compound  symmetry  method  mean nearest-neighbour (NN) distance of phosphorus for a coordination number of 7 [Å]  mean nearest-neighbour (NN) distance of arsenic for a coordination number of 7 [Å]
MgYCuAsP  No. 8  r²SCAN  2.680  2.716